Relaxed structures from a DFT study of interstitial Li at the Si core of the 30° Shockley partial in SiC (F-43m)

They can include metastable forms and reference structures, such as a clean host or a free molecule. Learned potentials proposed many of the starting structures, and made any amorphous part.

The defect in the dipole's cell (C288LiSi288, charge +2, net moment 1 μB), relaxed in r2SCAN:
577
Lattice="16.4965 -15.1155 0.7512 15.6266 15.1155 -0.6638 0 0 12.3218" pbc="T T T"
C 9.611 7.227 -0.274
Si 20.337 5.356 -0.164
C 20.322 7.23 -0.172
Si 11.408 7.851 -0.191
Si 22.091 7.865 -0.229
C 11.427 9.752 -0.174
C 16.853 2.2 -0.052
Si 13.271 2.827 -0.09
Si 18.611 2.84 -0.076
C 13.224 4.712 -0.141
C 18.572 4.719 -0.122
Si 15.003 5.34 -0.121
C 14.987 7.226 -0.133
Si 16.768 7.854 -0.128
C 16.772 9.739 -0.105
Si 13.226 10.372 -0.113
Si 18.55 10.365 -0.124
C 18.569 12.249 -0.073
Si 11.667 0.302 0.042
Si 16.93 0.317 0.033
C 13.266 12.266 -0.045
Si 15.071 12.9 -0.024
C 9.975 -0.361 0.115
Si 9.988 -2.25 0.229
Si 20.619 -2.184 0.174
C 24.333 -2.759 0.317
Si 8.253 -4.811 0.365
Si 24.318 -4.69 0.388
C 8.274 -2.992 0.359
C 6.463 -5.389 0.452
Si 4.707 -2.232 0.546
Si 26.164 -2.171 0.642
C 4.735 -0.336 0.656
Si 3.049 0.319 0.741
C 31.677 -0.319 0.835
C 26.297 -0.278 0.937
Si 29.928 0.324 0.887
C 3.237 2.212 0.911
Si 5.059 2.818 0.973
Si 26.526 2.91 1.134
C 5.098 4.714 1.058
C 26.546 4.773 1.166
Si 6.905 5.311 1.191
Si 8.715 7.856 1.24
C 7.368 -0.5 1.258
C 8.786 2.146 1.317
C 24.752 2.36 1.255
C 10.526 4.702 1.329
Si 22.992 5.398 1.289
C 22.984 7.26 1.294
Si 10.566 2.808 1.385
Si 21.264 2.858 1.409
C 15.904 4.714 1.428
C 21.236 4.734 1.368
Si 12.315 5.334 1.381
Si 17.676 5.345 1.419
C 12.305 7.227 1.364
C 17.658 7.227 1.408
Si 14.095 7.853 1.404
Si 19.432 7.856 1.38
C 14.107 9.745 1.428
C 19.431 9.734 1.398
Si 15.896 10.372 1.445
C 23.089 -0.28 1.494
C 14.181 2.198 1.475
C 19.514 2.212 1.47
Si 15.949 2.83 1.476
C 15.933 12.262 1.504
Si 17.723 12.897 1.493
C 12.526 -0.323 1.621
C 17.843 -0.314 1.588
Si 9.001 0.269 1.571
Si 14.278 0.313 1.585
Si 19.587 0.335 1.555
Si 24.735 0.55 1.585
C 14.399 -12.899 1.686
Si 16.187 -12.27 1.667
C 16.229 -10.381 1.728
Si 18.016 -9.758 1.741
Si 16.214 -4.717 1.738
C 16.168 -2.832 1.689
Si 12.607 -2.207 1.706
Si 17.926 -2.197 1.681
Si 23.357 -2.099 1.716
Si 12.693 -9.729 1.777
C 12.69 -7.852 1.795
C 18.027 -7.866 1.765
Si 19.811 -7.254 1.799
Si 14.464 -7.227 1.764
C 19.791 -5.356 1.776
C 14.445 -5.344 1.753
Si 21.557 -4.766 1.771
Si 10.887 -4.73 1.815
C 10.855 -2.85 1.78
C 21.557 -2.822 1.769
Si 7.359 -2.301 1.84
C 23.416 -7.885 1.92
Si 9.136 -7.24 1.895
C 9.125 -5.376 1.908
C 25.233 -5.339 1.958
Si 5.577 -4.76 2.007
C 5.59 -2.89 2.036
Si 27.042 -4.729 2.105
Si 5.798 0.274 2.112
C 27.063 -2.831 2.181
Si 28.891 -2.213 2.256
C 2.188 -0.324 2.273
Si 0.443 0.318 2.321
C 29.029 -0.319 2.405
Si 27.305 0.334 2.492
C 5.989 2.154 2.504
C 27.378 2.231 2.64
Si 25.663 5.397 2.73
Si 7.817 2.741 2.781
Si 23.89 2.963 2.828
C 7.814 4.663 2.767
C 23.878 4.807 2.816
Si 9.609 5.314 2.842
C 9.61 7.226 2.81
C 22.166 2.231 2.949
C 13.22 4.709 2.939
Si 20.34 5.358 2.916
C 14.988 7.227 2.948
C 20.324 7.235 2.909
Si 11.408 7.851 2.891
Si 22.094 7.873 2.852
C 11.424 9.752 2.91
C 11.483 2.185 2.968
C 16.857 2.201 3.029
Si 13.265 2.821 2.993
Si 18.614 2.84 3.005
C 18.575 4.72 2.959
Si 15.002 5.339 2.96
Si 16.769 7.855 2.952
C 16.778 9.744 2.975
Si 13.224 10.372 2.971
Si 18.56 10.371 2.956
C 13.261 12.266 3.04
C 18.6 12.261 3.005
C 15.193 -0.318 3.132
C 20.484 -0.29 3.127
Si 11.584 0.304 3.135
Si 16.942 0.318 3.116
Si 22.223 0.348 3.056
Si 15.063 12.9 3.059
C 17.058 -12.902 3.197
Si 13.533 -12.258 3.247
Si 18.857 -12.276 3.21
C 13.511 -2.837 3.246
Si 15.267 -2.202 3.218
C 9.791 -0.341 3.216
C 13.567 -10.372 3.3
C 18.904 -10.383 3.282
Si 20.701 -9.769 3.339
Si 15.348 -9.746 3.279
C 15.354 -7.858 3.301
Si 11.803 -7.228 3.348
Si 17.132 -7.236 3.302
C 11.786 -5.354 3.34
C 17.119 -5.345 3.289
Si 13.55 -4.719 3.294
Si 18.892 -4.722 3.307
Li 22.507 -3.423 3.342
C 18.838 -2.831 3.252
Si 9.944 -2.217 3.313
Si 20.565 -2.15 3.264
C 10.033 -7.86 3.408
C 20.719 -7.864 3.356
Si 22.515 -7.257 3.435
C 22.52 -5.334 3.406
C 24.331 -2.747 3.428
C 6.456 -5.371 3.533
Si 8.218 -4.731 3.452
Si 24.388 -4.733 3.482
C 8.18 -2.815 3.451
Si 4.769 -2.241 3.622
Si 26.194 -2.184 3.727
C 4.946 -0.347 3.712
Si 3.147 0.304 3.804
C 31.656 -0.32 3.924
C 26.42 -0.315 4.033
Si 29.916 0.323 3.977
Si 24.785 0.545 3.961
C 3.26 2.199 3.985
Si 5.074 2.807 4.046
C 5.104 4.708 4.131
Si 26.545 2.916 4.216
C 26.553 4.778 4.248
C 24.786 2.352 4.345
Si 6.907 5.31 4.268
Si 8.715 7.854 4.328
C 8.751 2.127 4.416
C 10.518 4.692 4.412
C 21.235 4.736 4.449
Si 22.992 5.4 4.374
C 12.303 7.223 4.444
C 22.984 7.261 4.376
Si 10.552 2.794 4.473
Si 21.264 2.861 4.49
C 15.904 4.714 4.508
Si 12.311 5.328 4.463
Si 17.675 5.345 4.498
C 17.657 7.226 4.488
Si 14.094 7.851 4.484
Si 19.431 7.855 4.46
C 14.107 9.743 4.508
C 19.428 9.732 4.482
Si 15.896 10.371 4.524
C 23.211 -0.252 4.624
Si 14.282 0.313 4.647
C 14.183 2.198 4.552
C 19.514 2.213 4.554
Si 15.95 2.83 4.556
C 15.936 12.262 4.58
Si 17.725 12.898 4.565
Si 16.184 -12.268 4.749
C 12.533 -0.325 4.668
C 17.843 -0.313 4.677
Si 19.586 0.337 4.656
C 14.395 -12.899 4.768
C 16.228 -10.378 4.809
Si 18.015 -9.754 4.822
C 18.029 -7.862 4.846
Si 14.465 -7.226 4.847
C 14.446 -5.343 4.836
Si 16.215 -4.717 4.823
C 10.856 -2.855 4.835
C 16.17 -2.831 4.775
Si 12.608 -2.209 4.774
Si 17.929 -2.197 4.777
Si 8.929 0.262 4.823
Si 12.698 -9.726 4.858
C 12.693 -7.849 4.878
Si 19.814 -7.248 4.885
C 19.802 -5.349 4.87
Si 10.888 -4.733 4.882
C 21.579 -2.805 4.865
Si 23.41 -2.092 4.948
C 23.417 -7.887 5.001
Si 9.136 -7.242 4.957
C 9.126 -5.379 4.954
Si 21.574 -4.754 4.971
C 25.234 -5.341 5.061
Si 5.573 -4.765 5.1
C 5.577 -2.899 5.149
Si 7.337 -2.294 5.101
Si 27.042 -4.733 5.199
C 27.065 -2.835 5.275
Si 28.889 -2.209 5.345
C 2.202 -0.321 5.319
Si 0.453 0.318 5.379
Si 5.721 0.291 5.366
C 29.013 -0.314 5.508
Si 27.275 0.347 5.579
C 5.956 2.178 5.603
C 7.34 -0.488 5.681
C 27.383 2.235 5.724
C 7.808 4.671 5.849
Si 25.661 5.399 5.808
Si 7.798 2.756 5.872
Si 23.896 2.923 5.891
C 23.885 4.783 5.894
Si 9.607 5.315 5.925
C 9.611 7.225 5.892
Si 22.091 7.866 5.933
C 11.5 2.187 6.046
C 22.165 2.24 6.028
C 13.223 4.712 6.02
C 18.572 4.719 6.04
Si 15.003 5.34 6.04
Si 20.337 5.356 5.996
C 14.987 7.226 6.028
C 20.322 7.23 5.989
Si 11.409 7.849 5.973
Si 16.767 7.854 6.033
C 11.428 9.748 5.994
Si 18.55 10.365 6.037
Si 22.26 0.373 6.123
C 16.854 2.201 6.11
Si 13.271 2.827 6.071
Si 18.612 2.84 6.087
C 16.772 9.739 6.056
Si 13.227 10.37 6.052
C 18.569 12.25 6.088
C 13.269 12.264 6.12
Si 15.073 12.9 6.139
C 15.176 -0.316 6.214
C 20.52 -0.3 6.201
Si 11.667 0.302 6.203
Si 16.932 0.318 6.199
C 17.063 -12.902 6.271
Si 13.538 -12.258 6.33
Si 18.862 -12.276 6.285
C 13.5 -2.833 6.328
C 18.861 -2.827 6.332
Si 15.261 -2.2 6.301
C 9.975 -0.361 6.276
C 13.569 -10.372 6.382
C 18.907 -10.384 6.357
Si 20.703 -9.773 6.416
Si 15.35 -9.745 6.36
C 15.356 -7.858 6.382
C 20.722 -7.87 6.436
Si 11.799 -7.224 6.429
Si 17.134 -7.234 6.384
C 11.777 -5.347 6.422
C 17.119 -5.344 6.371
Si 13.545 -4.716 6.375
Si 18.892 -4.718 6.394
Si 9.988 -2.25 6.39
Si 20.63 -2.184 6.358
C 10.024 -7.848 6.489
Si 22.517 -7.259 6.52
C 22.524 -5.343 6.498
Si 8.253 -4.811 6.526
C 8.273 -2.992 6.52
C 24.336 -2.756 6.517
C 6.463 -5.389 6.614
Si 24.321 -4.692 6.558
Si 4.707 -2.232 6.707
Si 26.17 -2.185 6.809
C 4.735 -0.336 6.818
Si 3.049 0.32 6.902
C 31.683 -0.319 7.001
Si 29.935 0.323 7.05
C 26.315 -0.288 7.085
C 3.237 2.212 7.073
Si 5.059 2.818 7.135
C 5.098 4.713 7.22
Si 26.543 2.91 7.289
C 26.547 4.771 7.326
C 7.368 -0.5 7.419
C 24.766 2.34 7.425
Si 6.905 5.311 7.353
Si 22.993 5.396 7.449
Si 8.711 7.864 7.405
C 8.786 2.146 7.478
Si 10.566 2.808 7.546
C 10.526 4.701 7.491
C 21.235 4.736 7.529
Si 12.315 5.333 7.543
C 12.306 7.226 7.526
C 22.984 7.258 7.457
Si 19.431 7.856 7.54
Si 24.761 0.533 7.612
C 14.18 2.198 7.635
C 19.515 2.21 7.631
Si 15.948 2.83 7.637
Si 21.262 2.862 7.568
C 15.903 4.714 7.589
Si 17.675 5.346 7.579
C 17.658 7.227 7.568
Si 14.095 7.852 7.566
C 14.108 9.744 7.591
C 19.431 9.734 7.559
Si 15.896 10.371 7.607
C 23.134 -0.296 7.704
Si 9.001 0.269 7.732
Si 14.277 0.313 7.746
Si 19.597 0.33 7.724
C 15.935 12.262 7.667
Si 17.723 12.896 7.655
C 14.403 -12.899 7.849
Si 16.19 -12.269 7.829
Si 17.938 -2.198 7.85
C 12.525 -0.323 7.781
C 17.849 -0.314 7.75
C 16.232 -10.379 7.89
Si 18.019 -9.754 7.903
Si 12.696 -9.728 7.937
C 18.032 -7.861 7.926
Si 14.465 -7.227 7.925
C 14.445 -5.344 7.914
C 19.812 -5.344 7.945
Si 16.215 -4.716 7.901
C 10.855 -2.85 7.941
C 16.174 -2.83 7.851
C 21.568 -2.817 7.933
Si 12.607 -2.207 7.868
C 12.691 -7.852 7.956
Si 19.818 -7.241 7.964
Si 10.887 -4.73 7.976
Si 21.596 -4.716 8.004
Si 7.359 -2.301 8.001
Si 23.348 -2.169 7.976
C 23.418 -7.89 8.084
Si 9.136 -7.241 8.056
C 9.124 -5.376 8.069
C 25.222 -5.332 8.128
Si 5.576 -4.76 8.168
C 5.59 -2.89 8.197
Si 27.032 -4.732 8.272
C 27.068 -2.832 8.344
Si 5.798 0.274 8.274
Si 28.891 -2.216 8.419
C 2.189 -0.324 8.435
Si 0.445 0.318 8.484
C 29.021 -0.319 8.567
Si 27.305 0.346 8.647
C 5.989 2.154 8.665
C 27.383 2.234 8.801
Si 7.817 2.741 8.942
C 7.814 4.662 8.928
Si 25.664 5.394 8.889
Si 23.878 2.953 8.986
C 23.881 4.796 8.975
Si 9.608 5.316 9.003
C 9.61 7.228 8.97
Si 22.093 7.874 9.012
C 11.483 2.185 9.129
C 22.159 2.235 9.109
C 13.22 4.709 9.101
C 18.573 4.72 9.119
Si 15.002 5.338 9.121
Si 20.338 5.36 9.076
C 14.988 7.226 9.109
C 20.323 7.235 9.069
Si 11.407 7.852 9.052
Si 16.77 7.855 9.113
C 16.779 9.743 9.136
C 11.421 9.753 9.072
Si 13.222 10.372 9.132
Si 18.56 10.37 9.117
Si 22.216 0.357 9.221
C 16.855 2.201 9.188
Si 13.265 2.821 9.154
Si 18.612 2.84 9.165
C 13.261 12.266 9.201
C 18.601 12.261 9.166
Si 15.063 12.899 9.22
C 15.192 -0.318 9.291
C 20.495 -0.306 9.29
Si 11.584 0.303 9.295
Si 16.941 0.318 9.274
C 17.06 -12.902 9.359
Si 13.54 -12.256 9.408
Si 18.858 -12.275 9.372
C 18.905 -10.382 9.443
Si 15.35 -9.744 9.44
C 17.119 -5.344 9.449
C 13.511 -2.837 9.406
C 18.856 -2.829 9.413
Si 15.268 -2.202 9.378
Si 20.625 -2.192 9.431
C 9.791 -0.341 9.377
C 13.568 -10.371 9.461
Si 20.702 -9.767 9.5
C 15.354 -7.857 9.462
C 20.721 -7.866 9.517
Si 11.802 -7.229 9.509
Si 17.134 -7.233 9.462
C 11.785 -5.355 9.501
Si 13.55 -4.719 9.454
Si 18.896 -4.719 9.466
Si 9.943 -2.217 9.474
C 10.032 -7.863 9.569
Si 22.515 -7.249 9.594
C 22.522 -5.333 9.562
Si 8.217 -4.731 9.613
Si 24.318 -4.691 9.632
C 8.179 -2.815 9.612
C 24.329 -2.757 9.577
C 6.456 -5.371 9.694
Si 4.769 -2.241 9.783
Si 26.173 -2.197 9.879
C 4.947 -0.347 9.874
Si 3.148 0.304 9.965
C 31.652 -0.32 10.085
Si 29.91 0.325 10.138
C 3.261 2.199 10.146
C 26.373 -0.308 10.161
Si 5.074 2.807 10.207
Si 24.754 0.534 10.261
C 5.104 4.708 10.291
Si 26.546 2.914 10.374
C 26.548 4.773 10.408
Si 6.907 5.31 10.427
C 24.777 2.337 10.501
Si 22.99 5.399 10.534
C 22.983 7.26 10.534
Si 8.711 7.865 10.483
C 8.751 2.127 10.578
Si 10.552 2.794 10.633
C 10.519 4.692 10.573
C 21.232 4.737 10.608
Si 12.311 5.329 10.624
C 12.304 7.224 10.605
C 17.657 7.226 10.649
Si 14.094 7.851 10.645
Si 19.431 7.855 10.622
C 19.429 9.732 10.643
C 14.183 2.197 10.713
C 19.51 2.21 10.711
Si 15.949 2.83 10.716
Si 21.256 2.863 10.651
C 15.904 4.713 10.669
Si 17.675 5.345 10.659
C 14.108 9.743 10.668
Si 15.897 10.371 10.684
C 15.936 12.262 10.74
Si 17.725 12.898 10.726
C 12.532 -0.326 10.829
C 17.838 -0.315 10.833
C 23.189 -0.273 10.782
Si 14.281 0.312 10.807
Si 19.581 0.329 10.808
C 14.394 -12.898 10.93
Si 16.184 -12.267 10.91
C 16.171 -2.832 10.933
Si 12.607 -2.21 10.934
Si 17.933 -2.199 10.928
C 16.229 -10.378 10.971
Si 18.016 -9.752 10.983
Si 12.696 -9.727 11.019
C 12.691 -7.851 11.039
C 18.031 -7.859 11.006
Si 14.464 -7.227 11.007
Si 19.818 -7.239 11.042
C 14.444 -5.344 10.996
C 19.812 -5.341 11.023
Si 10.888 -4.734 11.043
Si 16.213 -4.717 10.98
C 10.855 -2.855 10.996
C 21.574 -2.81 11.012
Si 23.359 -2.153 11.033
Si 8.929 0.262 10.984
Si 9.136 -7.243 11.117
C 9.125 -5.38 11.114
Si 21.598 -4.711 11.063
C 23.418 -7.891 11.158
C 25.22 -5.331 11.209
Si 5.573 -4.765 11.261
C 5.577 -2.899 11.31
Si 7.337 -2.294 11.262
Si 27.029 -4.728 11.353
C 27.061 -2.825 11.429
Si 28.883 -2.209 11.502
C 2.2 -0.321 11.479
Si 0.451 0.318 11.538
Si 5.721 0.291 11.527
C 28.99 -0.311 11.661
C 7.341 -0.488 11.843
Si 27.251 0.357 11.757
C 5.956 2.179 11.764
C 27.374 2.239 11.887
Si 7.798 2.756 12.033
C 7.808 4.672 12.01
C 23.88 4.785 12.05
Si 25.657 5.398 11.972
Si 23.882 2.926 12.065
Si 9.607 5.316 12.083
C 11.5 2.187 12.207
C 22.154 2.236 12.181
Si 22.235 0.366 12.278
C 17.062 -12.903 12.432
Si 18.861 -12.277 12.446
C 15.174 -0.317 12.374
C 20.499 -0.301 12.354
Si 13.533 -12.257 12.492
C 13.567 -10.372 12.543
C 18.906 -10.384 12.518
Si 15.348 -9.746 12.521
C 15.354 -7.859 12.542
Si 17.132 -7.235 12.542
C 17.116 -5.346 12.528
Si 13.545 -4.717 12.535
Si 18.887 -4.72 12.537
C 13.499 -2.833 12.487
C 18.855 -2.83 12.493
Si 15.259 -2.201 12.458
Si 20.703 -9.774 12.575
C 20.721 -7.871 12.595
C 10.023 -7.849 12.649
Si 11.798 -7.225 12.59
C 11.776 -5.348 12.582
C 22.522 -5.344 12.626
Si 22.517 -7.26 12.667
